Relaxed structures from a DFT study of CH3CH(CH3)OH adsorbed on Ru(0001) precovered with 5.9 CH3 per nm²

They can include metastable forms and reference structures, such as a clean host or a free molecule. Learned potentials proposed many of the starting structures, and made any amorphous part.

A slab (C9H26ORu64), relaxed in rev-vdW-DF2 with the first 32 atoms held:
100
Lattice="10.8425 0 0 -5.4212 9.3898 0 0 0 25" pbc="T T F"
Ru 0 1.565 6
Ru 2.711 1.565 6
Ru 5.421 1.565 6
Ru 8.132 1.565 6
Ru -1.355 3.912 6
Ru 1.355 3.912 6
Ru 4.066 3.912 6
Ru 6.777 3.912 6
Ru -2.711 6.26 6
Ru 0 6.26 6
Ru 2.711 6.26 6
Ru 5.421 6.26 6
Ru -4.066 8.607 6
Ru -1.355 8.607 6
Ru 1.355 8.607 6
Ru 4.066 8.607 6
Ru 1.355 0.783 8.138
Ru 4.066 0.783 8.138
Ru 6.777 0.783 8.138
Ru 9.487 0.783 8.138
Ru 0 3.13 8.138
Ru 2.711 3.13 8.138
Ru 5.421 3.13 8.138
Ru 8.132 3.13 8.138
Ru -1.355 5.477 8.138
Ru 1.355 5.477 8.138
Ru 4.066 5.477 8.138
Ru 6.777 5.477 8.138
Ru -2.711 7.825 8.138
Ru 0 7.825 8.138
Ru 2.711 7.825 8.138
Ru 5.421 7.825 8.138
Ru 0.005 1.562 10.261
Ru 2.716 1.563 10.278
Ru 5.429 1.564 10.279
Ru 8.132 1.574 10.256
Ru -1.355 3.899 10.263
Ru 1.374 3.9 10.262
Ru 4.063 3.913 10.27
Ru 6.792 3.906 10.276
Ru -2.707 6.267 10.27
Ru -0.001 6.267 10.263
Ru 2.732 6.256 10.259
Ru 5.42 6.251 10.271
Ru -4.043 8.604 10.27
Ru -1.359 8.607 10.272
Ru 1.363 8.604 10.251
Ru 4.065 8.597 10.263
Ru 6.793 0.748 12.33
Ru 1.32 0.783 12.337
Ru 9.519 0.767 12.318
Ru 2.722 3.119 12.318
Ru 5.41 3.136 12.307
Ru 0.026 3.172 12.333
Ru 1.338 5.445 12.316
Ru -1.319 5.455 12.317
Ru 6.781 5.471 12.315
Ru 0.034 7.846 12.327
Ru 2.675 7.831 12.335
Ru 5.416 7.865 12.316
Ru 4.06 0.808 12.367
Ru 8.101 3.125 12.373
Ru 4.082 5.476 12.379
Ru -2.705 7.779 12.377
C 10.762 0.036 14.054
C 0.027 4.695 14.054
C 1.39 8.576 14.065
H 6.812 0.231 14.47
H 9.873 0.55 14.503
H 0.817 0.566 14.467
C 7.824 3.213 14.505
H 0.022 3.662 14.491
H -0.88 5.203 14.469
H 0.916 5.215 14.495
C 4.251 5.48 14.529
C -2.839 7.396 14.503
H 0.477 8.087 14.492
H 2.269 8.054 14.521
H 5.355 8.392 14.479
O 4.126 0.697 14.616
H 6.91 2.7 14.846
H -3.467 6.52 14.76
H 3.497 0 14.895
H 7.783 4.25 14.876
H 3.43 4.878 14.949
H 5.207 5.046 14.872
H 4.174 6.501 14.936
H -1.846 7.21 14.948
H 2.189 2.548 14.952
H 4.653 2.606 15.025
H 8.69 2.712 14.971
H -3.318 8.244 15.03
C 4.125 1.804 15.57
C 2.71 2.252 15.88
H 2.136 1.442 16.363
H 5.925 1.066 16.532
H 2.723 3.114 16.564
C 4.911 1.392 16.803
H 4.406 0.566 17.33
H 4.995 2.241 17.497

A slab (C9H26ORu64), relaxed in rev-vdW-DF2 with the first 32 atoms held:
100
Lattice="10.8425 0 0 -5.4212 9.3898 0 0 0 25" pbc="T T F"
Ru 0 1.565 6
Ru 2.711 1.565 6
Ru 5.421 1.565 6
Ru 8.132 1.565 6
Ru -1.355 3.912 6
Ru 1.355 3.912 6
Ru 4.066 3.912 6
Ru 6.777 3.912 6
Ru -2.711 6.26 6
Ru 0 6.26 6
Ru 2.711 6.26 6
Ru 5.421 6.26 6
Ru -4.066 8.607 6
Ru -1.355 8.607 6
Ru 1.355 8.607 6
Ru 4.066 8.607 6
Ru 1.355 0.783 8.138
Ru 4.066 0.783 8.138
Ru 6.777 0.783 8.138
Ru 9.487 0.783 8.138
Ru 0 3.13 8.138
Ru 2.711 3.13 8.138
Ru 5.421 3.13 8.138
Ru 8.132 3.13 8.138
Ru -1.355 5.477 8.138
Ru 1.355 5.477 8.138
Ru 4.066 5.477 8.138
Ru 6.777 5.477 8.138
Ru -2.711 7.825 8.138
Ru 0 7.825 8.138
Ru 2.711 7.825 8.138
Ru 5.421 7.825 8.138
Ru 0.011 1.56 10.286
Ru 2.709 1.553 10.28
Ru 5.43 1.551 10.27
Ru 8.135 1.56 10.252
Ru -1.348 3.903 10.263
Ru 1.355 3.915 10.261
Ru 4.07 3.911 10.253
Ru 6.789 3.922 10.265
Ru -2.722 6.257 10.267
Ru 0.026 6.254 10.266
Ru 2.701 6.251 10.262
Ru 5.447 6.252 10.267
Ru -4.057 8.614 10.265
Ru -1.352 8.604 10.264
Ru 1.355 8.61 10.252
Ru 4.076 8.612 10.265
Ru 4.082 0.82 12.334
Ru 6.804 0.781 12.343
Ru 0.006 3.128 12.311
Ru 2.734 3.111 12.325
Ru 5.388 3.114 12.311
Ru 8.137 3.092 12.338
Ru -1.346 5.508 12.314
Ru 4.069 5.527 12.314
Ru -2.674 7.805 12.344
Ru -0.027 7.816 12.33
Ru 2.742 7.804 12.32
Ru 5.395 7.807 12.329
Ru 1.338 0.789 12.361
Ru 9.467 0.812 12.353
Ru 1.359 5.434 12.388
Ru 6.779 5.438 12.395
C -1.334 7.065 14.027
C 4.051 7.059 14.029
C 8.065 1.55 14.066
C 4.08 2.341 14.05
H -1.321 6.022 14.436
H 4.961 7.567 14.446
H 7.151 1.016 14.455
H 8.939 1.013 14.505
H 4.08 1.299 14.469
H 8.054 2.569 14.524
H 3.168 2.826 14.481
H 4.966 2.856 14.496
C 1.344 5.292 14.534
C 6.783 5.283 14.545
H 4.047 6.031 14.469
H -2.234 7.553 14.485
H -0.445 7.592 14.466
H 3.161 7.588 14.464
H -3.672 8.983 14.506
O 1.575 0.545 14.703
H 0.45 4.768 14.903
H 2.23 4.765 14.923
H 5.895 4.761 14.934
H 7.678 4.758 14.916
H 1.341 6.313 14.948
H 6.789 6.3 14.972
H -0.024 2.577 15.063
H 10.494 0.136 15.392
C 0.572 0.626 15.759
C 0.309 2.096 15.999
H 1.223 2.604 16.342
H -0.476 2.227 16.758
H -4.144 8.215 16.756
C -4.335 9.276 16.983
H 2.021 0.342 17.343
H -5.08 9.316 17.791

A slab (C9H26ORu64), relaxed in rev-vdW-DF2 with the first 32 atoms held:
100
Lattice="10.8425 0 0 -5.4212 9.3898 0 0 0 25" pbc="T T F"
Ru 0 1.565 6
Ru 2.711 1.565 6
Ru 5.421 1.565 6
Ru 8.132 1.565 6
Ru -1.355 3.912 6
Ru 1.355 3.912 6
Ru 4.066 3.912 6
Ru 6.777 3.912 6
Ru -2.711 6.26 6
Ru 0 6.26 6
Ru 2.711 6.26 6
Ru 5.421 6.26 6
Ru -4.066 8.607 6
Ru -1.355 8.607 6
Ru 1.355 8.607 6
Ru 4.066 8.607 6
Ru 1.355 0.783 8.138
Ru 4.066 0.783 8.138
Ru 6.777 0.783 8.138
Ru 9.487 0.783 8.138
Ru 0 3.13 8.138
Ru 2.711 3.13 8.138
Ru 5.421 3.13 8.138
Ru 8.132 3.13 8.138
Ru -1.355 5.477 8.138
Ru 1.355 5.477 8.138
Ru 4.066 5.477 8.138
Ru 6.777 5.477 8.138
Ru -2.711 7.825 8.138
Ru 0 7.825 8.138
Ru 2.711 7.825 8.138
Ru 5.421 7.825 8.138
Ru 8.137 1.564 10.246
Ru 2.711 6.259 10.249
Ru 5.426 1.548 10.267
Ru 0.014 1.563 10.291
Ru 2.704 1.551 10.277
Ru -1.348 3.898 10.271
Ru 1.345 3.906 10.269
Ru 4.074 3.915 10.26
Ru 6.788 3.921 10.263
Ru -2.717 6.257 10.266
Ru 0.015 6.252 10.262
Ru 5.438 6.255 10.268
Ru -4.062 8.603 10.266
Ru -1.35 8.606 10.259
Ru 1.362 8.613 10.256
Ru 4.076 8.607 10.272
Ru 4.079 0.823 12.333
Ru 6.804 0.784 12.336
Ru 9.462 0.788 12.345
Ru 2.749 3.115 12.315
Ru 5.394 3.109 12.307
Ru 8.125 3.095 12.334
Ru -1.349 5.511 12.307
Ru 1.4 5.491 12.335
Ru 4.042 5.521 12.333
Ru -2.684 7.813 12.333
Ru -0.028 7.813 12.324
Ru 2.716 7.793 12.339
Ru 5.425 7.826 12.302
Ru 1.341 0.744 12.379
Ru 0.007 3.171 12.393
Ru 6.753 5.462 12.378
C 8.074 1.556 14.047
C 4.093 2.347 14.049
C -1.312 7.072 14.034
C 2.712 6.262 14.081
H -2.219 7.615 14.413
H 7.185 1.035 14.492
H 8.974 1.04 14.468
H 4.07 1.301 14.462
H 8.072 2.598 14.464
H 4.996 2.838 14.489
H 3.201 2.863 14.485
C 6.643 5.39 14.529
H 1.812 5.744 14.502
H 3.605 5.767 14.534
H -1.362 6.056 14.487
H 2.689 7.304 14.494
H -0.432 7.596 14.492
C 0.04 3.451 14.552
O 1.392 0.828 14.652
H 0.846 1.618 14.855
H -0.406 4.402 14.877
H 5.757 4.853 14.903
H 7.54 4.892 14.933
H 6.604 6.415 14.928
H 1.064 3.453 14.965
H 4.868 8.402 14.995
H -0.562 2.671 15.057
H -3.522 8.416 15.419
C -4.138 9.264 15.747
C 5.276 8.791 15.944
H 10.051 0.222 16.296
H 5.242 7.985 16.693
H 2.925 0.818 16.807
C 1.89 0.499 16.994
H 1.306 1.377 17.312
H -3.531 9.164 17.821

A slab (C9H26ORu64), relaxed in rev-vdW-DF2 with the first 32 atoms held:
100
Lattice="10.8425 0 0 -5.4212 9.3898 0 0 0 25" pbc="T T F"
Ru 0 1.565 6
Ru 2.711 1.565 6
Ru 5.421 1.565 6
Ru 8.132 1.565 6
Ru -1.355 3.912 6
Ru 1.355 3.912 6
Ru 4.066 3.912 6
Ru 6.777 3.912 6
Ru -2.711 6.26 6
Ru 0 6.26 6
Ru 2.711 6.26 6
Ru 5.421 6.26 6
Ru -4.066 8.607 6
Ru -1.355 8.607 6
Ru 1.355 8.607 6
Ru 4.066 8.607 6
Ru 1.355 0.783 8.138
Ru 4.066 0.783 8.138
Ru 6.777 0.783 8.138
Ru 9.487 0.783 8.138
Ru 0 3.13 8.138
Ru 2.711 3.13 8.138
Ru 5.421 3.13 8.138
Ru 8.132 3.13 8.138
Ru -1.355 5.477 8.138
Ru 1.355 5.477 8.138
Ru 4.066 5.477 8.138
Ru 6.777 5.477 8.138
Ru -2.711 7.825 8.138
Ru 0 7.825 8.138
Ru 2.711 7.825 8.138
Ru 5.421 7.825 8.138
Ru 8.137 1.564 10.246
Ru 2.711 6.259 10.25
Ru 5.426 1.548 10.267
Ru 0.013 1.563 10.291
Ru 2.704 1.551 10.277
Ru -1.348 3.898 10.271
Ru 1.345 3.906 10.268
Ru 4.074 3.915 10.26
Ru 6.788 3.921 10.263
Ru -2.717 6.258 10.266
Ru 0.015 6.252 10.262
Ru 5.439 6.255 10.268
Ru -4.062 8.602 10.266
Ru -1.35 8.606 10.259
Ru 1.362 8.613 10.256
Ru 4.076 8.607 10.272
Ru 4.079 0.823 12.333
Ru 6.804 0.784 12.336
Ru 9.462 0.788 12.345
Ru 2.749 3.115 12.315
Ru 5.394 3.109 12.307
Ru 8.125 3.096 12.334
Ru -1.349 5.511 12.307
Ru 1.4 5.491 12.335
Ru 4.042 5.521 12.333
Ru -2.684 7.812 12.334
Ru -0.028 7.813 12.324
Ru 2.716 7.793 12.34
Ru 5.425 7.826 12.302
Ru 1.341 0.745 12.379
Ru 0.007 3.171 12.393
Ru 6.752 5.462 12.378
C 8.073 1.559 14.047
C 4.093 2.346 14.048
C -1.31 7.071 14.034
C 2.712 6.261 14.082
H -2.214 7.613 14.42
H 7.183 1.039 14.491
H 8.972 1.045 14.471
H 4.07 1.299 14.459
H 8.07 2.603 14.462
H 4.997 2.835 14.489
H 3.202 2.861 14.487
C 6.631 5.394 14.529
H 1.813 5.743 14.502
H 3.606 5.767 14.535
H -1.356 6.053 14.485
H 2.688 7.303 14.495
H -0.427 7.593 14.49
C 0.044 3.447 14.551
O 1.395 0.822 14.65
H 0.857 1.614 14.864
H -0.4 4.398 14.88
H 5.764 4.826 14.9
H 7.544 4.928 14.937
H 6.553 6.418 14.926
H 1.069 3.446 14.963
H 4.812 8.463 15.032
H -0.558 2.667 15.055
H -3.575 8.376 15.367
C -4.14 9.245 15.733
C 5.262 8.83 15.97
H 10.082 0.286 16.345
H 5.217 8.023 16.717
H 2.999 0.705 16.75
C 1.958 0.427 16.968
H 1.425 1.325 17.323
H -3.465 9.076 17.781

A slab (C9H26ORu64), relaxed in rev-vdW-DF2 with the first 32 atoms held:
100
Lattice="10.8425 0 0 -5.4212 9.3898 0 0 0 25" pbc="T T F"
Ru 0 1.565 6
Ru 2.711 1.565 6
Ru 5.421 1.565 6
Ru 8.132 1.565 6
Ru -1.355 3.912 6
Ru 1.355 3.912 6
Ru 4.066 3.912 6
Ru 6.777 3.912 6
Ru -2.711 6.26 6
Ru 0 6.26 6
Ru 2.711 6.26 6
Ru 5.421 6.26 6
Ru -4.066 8.607 6
Ru -1.355 8.607 6
Ru 1.355 8.607 6
Ru 4.066 8.607 6
Ru 1.355 0.783 8.138
Ru 4.066 0.783 8.138
Ru 6.777 0.783 8.138
Ru 9.487 0.783 8.138
Ru 0 3.13 8.138
Ru 2.711 3.13 8.138
Ru 5.421 3.13 8.138
Ru 8.132 3.13 8.138
Ru -1.355 5.477 8.138
Ru 1.355 5.477 8.138
Ru 4.066 5.477 8.138
Ru 6.777 5.477 8.138
Ru -2.711 7.825 8.138
Ru 0 7.825 8.138
Ru 2.711 7.825 8.138
Ru 5.421 7.825 8.138
Ru 5.438 1.548 10.266
Ru 0.012 1.561 10.285
Ru 2.707 1.553 10.279
Ru 8.126 1.553 10.283
Ru -1.348 3.904 10.268
Ru 1.353 3.915 10.254
Ru 4.068 3.913 10.254
Ru 6.785 3.921 10.26
Ru 2.702 6.247 10.268
Ru -2.722 6.259 10.271
Ru 0.024 6.25 10.267
Ru 5.447 6.253 10.263
Ru -4.056 8.615 10.263
Ru -1.351 8.606 10.263
Ru 1.358 8.611 10.251
Ru 4.077 8.609 10.255
Ru 4.078 0.824 12.332
Ru 9.501 0.816 12.315
Ru -0.016 3.12 12.313
Ru 2.736 3.115 12.322
Ru 5.389 3.112 12.312
Ru 8.158 3.122 12.313
Ru -1.342 5.513 12.323
Ru 4.075 5.524 12.318
Ru -2.671 7.811 12.345
Ru -0.027 7.813 12.324
Ru 2.75 7.814 12.314
Ru 5.394 7.809 12.33
Ru 1.341 0.786 12.367
Ru 6.818 0.778 12.375
Ru 1.359 5.436 12.393
Ru 6.783 5.423 12.392
C 4.047 2.341 14.043
C -1.332 7.087 14.036
C 4.081 7.054 14.03
H 4.075 6.015 14.45
H 5.004 7.537 14.449
C 7.145 0.974 14.493
H 4.036 1.294 14.454
H 3.138 2.827 14.48
H 4.937 2.84 14.496
C 6.846 5.142 14.527
C 1.369 5.365 14.543
H -1.34 6.054 14.464
H -2.231 7.602 14.472
H -0.442 7.61 14.476
H 3.207 7.581 14.486
H -3.816 9.022 14.558
O 1.443 0.595 14.692
H 7.256 2.024 14.815
H 7.66 4.47 14.85
H 8.022 0.417 14.859
H 10.224 0.425 14.941
H 0.014 2.791 14.939
H 5.9 4.743 14.925
H 2.231 4.804 14.935
H 0.455 4.897 14.933
H 1.422 6.394 14.931
H 6.248 0.554 14.98
H 7.02 6.128 14.99
C 0.26 0.742 15.543
C 0.131 2.209 15.87
H 1.019 2.575 16.407
H -0.762 2.383 16.49
H 5.955 8.184 16.481
C -5.01 9.242 16.764
H 1.285 0.158 17.358
H 4.935 9.315 17.396
